Relaxed structures from a DFT study of the aqueous cleavage of the Zn-O bond of Zn(OH)(H2O)2-OGa(OH)2(H2O) (a cluster model of an oxide of In, Ga, Zn or Sn, such as IGZO or ITO) by oxalic acid; 3 further explicit waters

They can include metastable forms and fragments. Learned potentials proposed many of the starting structures.

An intermediate (2 C, 1 Ga, 17 H, 14 O and 1 Zn atoms, singlet), relaxed in B3LYP-D4 in a continuum of water:
35
pbc="F F F"
O -0.664 -0.373 -2.75
Ga -1.608 0.998 -1.896
O 0.021 2.305 -2.259
O -2.842 2.096 -2.708
O -1.228 1.101 -0.046
Zn 0.444 0.246 0.784
O 1.47 -2.289 3.188
O 0.318 -1.482 -0.596
O -0.648 -0.861 2.232
O 4.507 -0.279 0.944
C 3.322 0.014 0.746
O 2.324 -0.413 1.42
C 2.965 0.997 -0.431
O 1.719 1.257 -0.551
O 3.871 1.444 -1.142
O -2.153 -2.18 0.247
O 0.582 1.904 2.223
O -3.163 -0.336 -1.426
H 0.033 -0.014 -3.319
H -0.164 3.227 -2.016
H 2.008 -1.668 2.642
H -2.419 2.857 -3.132
H 1.736 -2.124 4.105
H 0.057 -1.137 -1.507
H 1.151 -1.968 -0.698
H -1.293 -1.431 1.762
H -0.01 -1.469 2.683
H -3.576 -0.749 -2.201
H 0.789 2.015 -1.685
H -1.238 -2.2 -0.121
H -2.478 -3.093 0.224
H -0.232 2.045 2.733
H -2.005 0.896 0.493
H 1.271 1.748 2.889
H -2.865 -1.082 -0.831

An intermediate (2 C, 1 Ga, 17 H, 14 O and 1 Zn atoms, singlet), relaxed in B3LYP-D4 in a continuum of water:
35
pbc="F F F"
O -2.261 -2.379 2.348
Ga -0.931 -1.815 1.216
O -0.231 -3.029 0.008
O 0.467 -1.328 2.448
O -1.342 -0.319 0.187
Zn -0.266 0.242 -1.484
O 0.66 0.906 -3.333
O -0.47 -1.732 -2.289
O 0.079 2.234 -0.681
O 2.192 1.297 0.586
C 2.288 0.117 0.156
O 1.585 -0.398 -0.761
C 3.33 -0.812 0.805
O 2.886 -1.62 1.678
O 4.514 -0.709 0.428
O -2.085 0.89 -2.44
O 0.539 1.25 2.916
O -1.644 2.138 1.454
H -3.069 -2.605 1.863
H -0.576 -3.924 0.135
H 1.43 -1.492 2.115
H 0.442 -0.346 2.697
H 1.627 0.839 -3.286
H -0.407 -2.35 -1.503
H -1.348 -1.882 -2.671
H 0.937 2.067 -0.189
H 0.266 2.91 -1.351
H 0.408 0.363 -4.097
H -1.151 2.467 0.67
H -2.811 1.014 -1.806
H -2.01 1.736 -2.911
H 1.212 1.421 2.225
H -0.286 1.628 2.535
H -2.368 2.761 1.612
H -1.608 0.459 0.72

An intermediate (2 C, 1 Ga, 17 H, 14 O and 1 Zn atoms, singlet), relaxed in B3LYP-D4 in a continuum of water:
35
pbc="F F F"
O 3.422 0.967 -1.711
Ga 2.039 0.155 -0.799
O 2.427 -0.295 0.964
O 1.471 -1.274 -1.871
O 0.568 1.318 -0.567
Zn -1.069 0.65 0.607
O -1.629 2.631 1.171
O -2.645 -0.111 1.852
O -2.314 0.656 -1.118
O -1.541 -2.547 1.724
C -0.765 -2.387 0.762
O -0.545 -1.327 0.12
C 0.033 -3.64 0.28
O -0.148 -4.73 0.796
O 0.892 -3.469 -0.693
O -0.883 -0.532 -3.05
O 0.828 3.706 0.731
O 0.305 0.594 2.26
H 3.907 1.588 -1.148
H 2.593 -1.243 1.072
H 2.138 -1.526 -2.528
H 1.006 -2.518 -1.072
H -2.288 3.033 0.584
H -2.361 -1.058 1.969
H -2.657 0.28 2.739
H -2.543 1.545 -1.432
H -1.817 0.221 -1.869
H -0.814 3.192 1.087
H 0.01 -0.022 2.947
H -1.307 -1.334 -3.39
H -0.031 -0.839 -2.645
H 1.397 3.635 1.513
H 0.938 2.847 0.252
H 1.152 0.204 1.886
H 0.233 1.63 -1.422

The products' complex (2 C, 1 Ga, 17 H, 14 O and 1 Zn atoms, singlet), relaxed in B3LYP-D4 in a continuum of water:
35
pbc="F F F"
O -0.062 -0.937 -2.699
Ga -1.571 0.129 -2.756
O -1.151 1.79 -1.824
O -2.078 0.576 -4.458
O -2.769 -0.717 -1.627
Zn -0.061 -0.578 1.311
O -2.109 -0.489 0.903
O 0.404 -1.885 -0.29
O -0.524 0.685 3.056
O 3.732 1.015 1.205
C 2.545 0.684 1.111
O 1.972 -0.26 1.751
C 1.612 1.465 0.12
O 0.382 1.121 0.148
O 2.106 2.339 -0.608
O 0.738 3.337 -2.762
O 2.339 -2.242 3.544
O -0.179 -2.305 2.56
H 0.717 -0.513 -3.089
H -0.606 1.577 -0.996
H -2.375 -0.593 -0.064
H -2.851 1.16 -4.464
H -2.627 -1.144 1.395
H -0.086 -2.72 -0.248
H 0.241 -1.519 -1.213
H -1.379 0.489 3.471
H 0.13 0.58 3.765
H -0.83 -2.206 3.273
H -0.54 2.409 -2.334
H 1.298 3.018 -2.008
H 1.177 3.009 -3.562
H 2.459 -1.493 2.911
H -3.682 -0.42 -1.761
H 2.927 -2.945 3.227
H 0.7 -2.417 3.012

The products' complex (2 C, 1 Ga, 17 H, 14 O and 1 Zn atoms, singlet), relaxed in B3LYP-D4 in a continuum of water:
35
pbc="F F F"
O -2.225 -0.225 -1.722
Ga -1.045 0.954 -2.522
O -0.657 2.281 -1.155
O 0.484 -0.063 -2.758
O -1.637 2.004 -3.903
Zn 0.47 -0.86 1.193
O -2.355 -3.251 1.716
O 1.232 4.027 -1.619
O -0.062 -0.152 3.213
O 4.207 0.755 1.613
C 3.029 0.436 1.404
O 2.474 -0.659 1.74
C 2.1 1.457 0.653
O 0.875 1.107 0.561
O 2.591 2.505 0.207
O -1.579 -0.727 0.803
O 0.955 -1.661 -0.721
O 0.344 -2.855 1.963
H -3.14 0.09 -1.76
H -0.11 1.85 -0.417
H -2.688 -3.907 1.084
H 1.253 0.469 -3.013
H 0.455 -2.466 -0.924
H 1.087 4.921 -1.272
H 1.765 3.557 -0.926
H -2.901 -3.36 2.511
H 0.627 -0.368 3.861
H 0.86 -3.497 1.45
H -0.062 3.039 -1.451
H -0.872 -0.557 3.563
H -2.018 -1.567 1.059
H -1.83 -0.554 -0.152
H -1.824 1.48 -4.696
H 0.791 -1.041 -1.497
H -0.594 -3.16 1.913

The reactants' complex (2 C, 1 Ga, 17 H, 14 O and 1 Zn atoms, singlet), relaxed in B3LYP-D4 in a continuum of water:
35
pbc="F F F"
O 1.717 1.363 -1.763
Ga 1.905 -0.329 -0.983
O 3.024 -1.507 -1.846
O 2.677 -0.107 0.708
O 0.129 -0.926 -0.87
Zn -1.557 0.277 -0.67
O -0.862 1.761 -2.008
O -2.423 -0.77 -2.383
O -0.836 1.323 1.015
O 0.202 -0.484 2.786
C 0.4 -1.654 2.391
O -0.333 -2.342 1.63
C 1.68 -2.352 2.892
O 2.815 -1.954 2.377
O 1.617 -3.237 3.737
O -2.486 -1.135 0.643
O -3.44 1.362 -0.636
O 1.186 3.012 0.327
H 2.384 1.569 -2.433
H 2.628 -1.843 -2.664
H 2.329 0.681 1.153
H 2.724 -1.175 1.666
H 0.136 1.678 -2.056
H -3.366 -0.974 -2.278
H -1.992 -1.628 -2.527
H -0.089 1.944 0.817
H -0.488 0.677 1.679
H -1.186 1.599 -2.907
H 1.514 2.494 -0.451
H -3.006 -0.702 1.337
H -1.746 -1.613 1.118
H -3.318 2.319 -0.748
H -3.922 1.267 0.202
H 1.927 3.037 0.95
H 0.056 -1.631 -0.202

The reactants' complex (2 C, 1 Ga, 17 H, 14 O and 1 Zn atoms, singlet), relaxed in B3LYP-D4 in a continuum of water:
35
pbc="F F F"
O 1.979 0.852 -1.793
Ga 1.666 -0.858 -1.094
O 2.294 -2.274 -2.087
O 2.578 -0.995 0.536
O -0.194 -0.87 -0.862
Zn -1.398 0.79 -0.483
O -2.674 0.166 -2.147
O -2.635 -0.298 0.88
O -0.294 1.44 1.181
O 0.226 -0.687 2.804
C 0.023 -1.834 2.347
O -0.931 -2.209 1.614
C 1.047 -2.923 2.722
O 2.219 -2.864 2.144
O 0.758 -3.796 3.532
O -2.829 2.415 -0.281
O -0.351 2.044 -1.831
O 2.183 2.323 0.481
H 2.649 0.88 -2.491
H 1.767 -2.415 -2.887
H 2.578 -0.154 1.018
H 2.337 -2.059 1.466
H -2.565 -0.778 -2.348
H -2.074 -1.047 1.234
H -3.392 -0.718 0.442
H 0.604 1.793 0.951
H -0.136 0.683 1.8
H -3.624 0.285 -1.989
H 2.226 1.888 -0.408
H -3.152 2.52 0.629
H -2.452 3.279 -0.516
H -0.767 2.037 -2.707
H 0.565 1.656 -1.955
H 2.216 3.275 0.308
H -0.445 -1.55 -0.21

A reactant or product on its own (2 C, 6 H, 7 O and 1 Zn atoms, singlet), relaxed in B3LYP-D4 in a continuum of water:
16
pbc="F F F"
O 0.114 2.995 -2.698
C 0.199 2.602 -1.557
O 0.566 3.388 -0.556
C -0.114 1.134 -1.14
O -0.473 0.341 -2.017
O 0.043 0.916 0.105
Zn -0.279 -0.834 1.033
O -1.258 -0.795 2.639
O 1.666 -1.511 1.201
O -0.895 -1.909 -0.614
H 0.565 2.859 0.271
H -1.332 -1.683 3.018
H 1.805 -2.22 1.851
H 2.067 -1.831 0.375
H -0.861 -1.223 -1.333
H -1.812 -2.229 -0.577
